{"formula": "ordered Mg0.5Cd0.5Se", "sg": "I-42d", "xc": "MACE-MPA-0 (machine-learned potential)", "elastic tensor component C44 [GPa]": 22.52, "Poisson's ratio (Voigt–Reuss–Hill average)": 0.338, "polycrystalline longitudinal sound velocity [km/s]": 3.824, "transverse wave speed cT in a polycrystalline solid [km/s]": 1.893, "ΘD (elastic) [K]": 206.9}
{"formula": "CsLiTlBi", "sg": "R3m", "xc": "PET-MAD-S 1.6 (machine-learned potential)", "elastic tensor component C44 [GPa]": 10.21, "Poisson's ratio (Voigt–Reuss–Hill average)": 0.260, "polycrystalline longitudinal sound velocity [km/s]": 2.243, "transverse wave speed cT in a polycrystalline solid [km/s]": 1.277, "ΘD (elastic) [K]": 126.4}
{"formula": "Ba2ScTiO6", "sg": "Fm-3m", "xc": "r2SCAN", "elastic tensor component C44 [GPa]": 82.24, "largest single-site spin moment (m_max) [Bohr magnetons]": 0.180, "Poisson's ratio (Voigt–Reuss–Hill average)": 0.263, "polycrystalline longitudinal sound velocity [km/s]": 6.851, "transverse wave speed cT in a polycrystalline solid [km/s]": 3.884, "ΘD (elastic) [K]": 538.2}
{"formula": "tribarium tungstate (Ba3WO6)", "sg": "R-3", "xc": "PET-MAD-S 1.6+D3(BJ) (machine-learned potential)", "elastic tensor component C44 [GPa]": 20.20, "max. Γ phonon freq. (computed cell) [1/cm]": 789.3, "Poisson's ratio (Voigt–Reuss–Hill average)": 0.376, "polycrystalline longitudinal sound velocity [km/s]": 4.507, "transverse wave speed cT in a polycrystalline solid [km/s]": 2.009, "ΘD (elastic) [K]": 256.4}
{"formula": "CsAgPbF6", "sg": "P312", "xc": "SevenNet-0 (machine-learned potential)", "elastic tensor component C44 [GPa]": 6.64, "Poisson's ratio (Voigt–Reuss–Hill average)": 0.346}
{"formula": "Sc2InN", "sg": "P63/mmc", "xc": "PET-MAD-S 1.6 (machine-learned potential)", "elastic tensor component C44 [GPa]": 69.84, "Poisson's ratio (Voigt–Reuss–Hill average)": 0.169, "polycrystalline longitudinal sound velocity [km/s]": 5.954, "transverse wave speed cT in a polycrystalline solid [km/s]": 3.758, "ΘD (elastic) [K]": 479.1}
{"formula": "BaFeRhAs2", "sg": "I-4m2", "xc": "SevenNet-0 (machine-learned potential)", "elastic tensor component C44 [GPa]": 19.39, "Poisson's ratio (Voigt–Reuss–Hill average)": 0.331, "polycrystalline longitudinal sound velocity [km/s]": 3.494, "transverse wave speed cT in a polycrystalline solid [km/s]": 1.755, "ΘD (elastic) [K]": 211.5}
{"formula": "La5RuTe4", "sg": "I4/m", "xc": "PET-OMAD-S (machine-learned potential)", "elastic tensor component C44 [GPa]": 9.74, "Poisson's ratio (Voigt–Reuss–Hill average)": 0.314, "polycrystalline longitudinal sound velocity [km/s]": 3.464, "transverse wave speed cT in a polycrystalline solid [km/s]": 1.806, "ΘD (elastic) [K]": 190.5}
{"formula": "In2GaAsSb2", "sg": "I-4m2", "xc": "MACE-MPA-0 (machine-learned potential)", "elastic tensor component C44 [GPa]": 30.08, "Poisson's ratio (Voigt–Reuss–Hill average)": 0.302, "empirically estimated Vickers hardness [GPa]": 3.164, "polycrystalline longitudinal sound velocity [km/s]": 3.714, "transverse wave speed cT in a polycrystalline solid [km/s]": 1.976, "ΘD (elastic) [K]": 207.4}
{"formula": "Sc2In2Al3N7", "sg": "R-3m", "xc": "PET-OMAD-S (machine-learned potential)", "elastic tensor component C44 [GPa]": 108.3, "Poisson's ratio (Voigt–Reuss–Hill average)": 0.255}
{"formula": "FeCo2Pt", "sg": "I-4m2", "xc": "EAM (force field)", "elastic tensor component C44 [GPa]": 91.37, "Poisson's ratio (Voigt–Reuss–Hill average)": 0.385, "polycrystalline longitudinal sound velocity [km/s]": 4.389, "transverse wave speed cT in a polycrystalline solid [km/s]": 1.900, "ΘD (elastic) [K]": 280.2}
{"formula": "Cd4ZnSSe4", "sg": "R3m", "xc": "PET-MAD-S 1.6 (machine-learned potential)", "elastic tensor component C44 [GPa]": 15.04, "Poisson's ratio (Voigt–Reuss–Hill average)": 0.350, "polycrystalline longitudinal sound velocity [km/s]": 3.760, "transverse wave speed cT in a polycrystalline solid [km/s]": 1.805, "ΘD (elastic) [K]": 201.7}
{"formula": "TiTa4Mo5", "sg": "P4/mmm", "xc": "EAM (force field)", "elastic tensor component C44 [GPa]": 99.30, "Poisson's ratio (Voigt–Reuss–Hill average)": 0.319, "polycrystalline longitudinal sound velocity [km/s]": 5.100, "transverse wave speed cT in a polycrystalline solid [km/s]": 2.630, "ΘD (elastic) [K]": 343.4}
{"formula": "PtNiAgAl3", "sg": "P3m1", "xc": "PBEsol", "elastic tensor component C44 [GPa]": 61.65, "Poisson's ratio (Voigt–Reuss–Hill average)": 0.355, "polycrystalline longitudinal sound velocity [km/s]": 4.888, "transverse wave speed cT in a polycrystalline solid [km/s]": 2.320, "ΘD (elastic) [K]": 319.0}
{"formula": "Ag5Cu4", "sg": "R3", "xc": "EAM (force field)", "elastic tensor component C44 [GPa]": 30.58, "Poisson's ratio (Voigt–Reuss–Hill average)": 0.367}
{"formula": "Ti4C2AsP", "sg": "P-6m2", "xc": "PET-OMat-S (machine-learned potential)", "elastic tensor component C44 [GPa]": 156.0, "Poisson's ratio (Voigt–Reuss–Hill average)": 0.234, "polycrystalline longitudinal sound velocity [km/s]": 7.891, "transverse wave speed cT in a polycrystalline solid [km/s]": 4.649, "ΘD (elastic) [K]": 652.6}
{"formula": "Nb2FeNiSn2", "sg": "I-42d", "xc": "HSE06", "elastic tensor component C44 [GPa]": 72.14, "Poisson's ratio (Voigt–Reuss–Hill average)": 0.289, "polycrystalline longitudinal sound velocity [km/s]": 5.737, "transverse wave speed cT in a polycrystalline solid [km/s]": 3.122, "ΘD (elastic) [K]": 401.0}
{"formula": "ordered LaSe0.8S0.2", "sg": "I4/mmm", "xc": "PET-OMAD-S (machine-learned potential)", "elastic tensor component C44 [GPa]": 3.78, "Poisson's ratio (Voigt–Reuss–Hill average)": 0.392, "polycrystalline longitudinal sound velocity [km/s]": 4.019, "transverse wave speed cT in a polycrystalline solid [km/s]": 1.695, "ΘD (elastic) [K]": 190.9}
{"formula": "GaAlNP", "sg": "P3m1", "xc": "PBEsol", "elastic tensor component C44 [GPa]": 48.26, "Poisson's ratio (Voigt–Reuss–Hill average)": 0.298, "empirically estimated Vickers hardness [GPa]": 7.717, "polycrystalline longitudinal sound velocity [km/s]": 6.830, "transverse wave speed cT in a polycrystalline solid [km/s]": 3.662, "ΘD (elastic) [K]": 489.0}
{"formula": "CsBrF", "sg": "I4/mmm", "xc": "HSE06", "elastic tensor component C44 [GPa]": 4.28, "Poisson's ratio (Voigt–Reuss–Hill average)": 0.326, "polycrystalline longitudinal sound velocity [km/s]": 2.526, "transverse wave speed cT in a polycrystalline solid [km/s]": 1.283, "ΘD (elastic) [K]": 135.2}
{"formula": "scheelite lanthanum niobate", "xc": "SevenNet-l3i5 (machine-learned potential)", "remark": "doubtful: the cell is unstable against strain in DFT", "elastic tensor component C44 [GPa]": 32.23, "Poisson's ratio (Voigt–Reuss–Hill average)": 0.410, "polycrystalline longitudinal sound velocity [km/s]": 4.853, "transverse wave speed cT in a polycrystalline solid [km/s]": 1.896, "ΘD (elastic) [K]": 262.3}
{"formula": "Cs2K2ZnBi2", "sg": "R-3m", "xc": "SevenNet-0 (machine-learned potential)", "elastic tensor component C44 [GPa]": 0.64, "max. Γ phonon freq. (computed cell) [1/cm]": 214.7, "Poisson's ratio (Voigt–Reuss–Hill average)": 0.356, "polycrystalline longitudinal sound velocity [km/s]": 1.586, "transverse wave speed cT in a polycrystalline solid [km/s]": 0.750, "ΘD (elastic) [K]": 66.82}
{"formula": "tetragonal zircon bismuth vanadate", "sg": "I41/amd", "xc": "r2SCAN", "elastic tensor component C44 [GPa]": 36.98, "Poisson's ratio (Voigt–Reuss–Hill average)": 0.364, "polycrystalline longitudinal sound velocity [km/s]": 5.308, "transverse wave speed cT in a polycrystalline solid [km/s]": 2.457, "ΘD (elastic) [K]": 339.0}
{"formula": "FrMnBr3", "sg": "P63/mmc", "xc": "LDA+U", "remark": "not the ground state", "elastic tensor component C44 [GPa]": 4.52, "largest single-site spin moment (m_max) [Bohr magnetons]": 4.579, "Poisson's ratio (Voigt–Reuss–Hill average)": 0.312, "polycrystalline longitudinal sound velocity [km/s]": 2.392, "transverse wave speed cT in a polycrystalline solid [km/s]": 1.250, "ΘD (elastic) [K]": 133.1}
{"formula": "Ag2HgGeSe4", "sg": "I-42m", "xc": "SevenNet-0 (machine-learned potential)", "elastic tensor component C44 [GPa]": 10.75, "Poisson's ratio (Voigt–Reuss–Hill average)": 0.408, "polycrystalline longitudinal sound velocity [km/s]": 3.059, "transverse wave speed cT in a polycrystalline solid [km/s]": 1.207, "ΘD (elastic) [K]": 134.5}
{"formula": "CaMg2CdTe4", "sg": "I4/mmm", "xc": "PBEsol", "elastic tensor component C44 [GPa]": 23.73, "max. Γ phonon freq. (computed cell) [1/cm]": 210.3, "Poisson's ratio (Voigt–Reuss–Hill average)": 0.264, "polycrystalline longitudinal sound velocity [km/s]": 3.980, "transverse wave speed cT in a polycrystalline solid [km/s]": 2.253, "ΘD (elastic) [K]": 246.4}
{"formula": "Cs3InF4", "sg": "R3m", "xc": "PET-MAD-S 1.6+D3(BJ) (machine-learned potential)", "elastic tensor component C44 [GPa]": 9.90, "Poisson's ratio (Voigt–Reuss–Hill average)": 0.321, "polycrystalline longitudinal sound velocity [km/s]": 2.746, "transverse wave speed cT in a polycrystalline solid [km/s]": 1.411, "ΘD (elastic) [K]": 158.6}
{"formula": "IrNi5Zn4", "sg": "P4/mmm", "xc": "PET-OMat-S (machine-learned potential)", "elastic tensor component C44 [GPa]": 110.2, "Poisson's ratio (Voigt–Reuss–Hill average)": 0.307, "polycrystalline longitudinal sound velocity [km/s]": 5.073, "transverse wave speed cT in a polycrystalline solid [km/s]": 2.677, "ΘD (elastic) [K]": 387.5}
{"formula": "ordered GaTe0.5Se0.5", "sg": "P3m1", "xc": "PET-OMat-S+D3(BJ) (machine-learned potential)", "elastic tensor component C44 [GPa]": 10.31, "Poisson's ratio (Voigt–Reuss–Hill average)": 0.248}
{"formula": "Sc2MoO6", "sg": "P42/mnm", "xc": "MACE-MPA-0 (machine-learned potential)", "elastic tensor component C44 [GPa]": 70.90, "Poisson's ratio (Voigt–Reuss–Hill average)": 0.317}
{"formula": "FeIr2", "sg": "P-3m1", "xc": "MACE-MPA-0 (machine-learned potential)", "elastic tensor component C44 [GPa]": 121.5, "Poisson's ratio (Voigt–Reuss–Hill average)": 0.274, "polycrystalline longitudinal sound velocity [km/s]": 5.231, "transverse wave speed cT in a polycrystalline solid [km/s]": 2.918, "ΘD (elastic) [K]": 404.0}
{"formula": "SrHN", "sg": "I4mm", "xc": "PET-MAD-S 1.6+D3(BJ) (machine-learned potential)", "elastic tensor component C44 [GPa]": 17.26, "Poisson's ratio (Voigt–Reuss–Hill average)": 0.259}